DFT results

Cs2AuF4 (space group P4/mmm) by DFT-r2SCAN => V_zz at the Cs nucleus 2.79 ×10²¹ V/m², asymmetry parameter of the electric field gradient at Cs 0.20, Cs quadrupolar coupling magnitude 0.231 MHz, highest Cs NQR frequency 0.049 MHz, V_zz at the F nucleus 13.5 ×10²¹ V/m², asymmetry parameter of the electric field gradient at F 0.06
MgPd4Cu3 (space group P4/mmm) by DFT-r2SCAN => formation energy -0.32 eV per atom
Rb2TlAs (space group P2_1/m) by r²SCAN+rVV10 => shear modulus 7.7 GPa, elastic modulus 20.1 GPa, negative ratio of transverse to axial strain 0.30, D_calc 4.84 g/cc, bulk modulus 16.3 GPa, universal anisotropy index A^U 1.8
ScVO2(SeO3)2 (space group P21/c) by DFT-r2SCAN => electron band mass 32.00 m₀
Ca2RuSn3 (space group P6_3/mmc) by DFT-r2SCAN => density of electronic states at ε_F 0.14 per eV per atom
CaMn3O6 (space group P2_1/c) by r²SCAN+U => C11 361 GPa, C12 79.6 GPa, C13 78.3 GPa, C22 179 GPa, C23 77.7 GPa, C33 243 GPa
HfRuAl3 (space group Pm-3m) by DFT-r2SCAN => plasma frequency ω_p 2.42 eV, Fermi velocity v_F (rms) 2.96 ×10⁵ m/s, electrical resistivity times electron MFP 27.5 ×10⁻¹⁶ Ω m²
Mn2H2I7 (space group P1) by DFT-HSE06 => magnitude of the largest Mn magnetic moment within atomic spheres 4.52 μ_B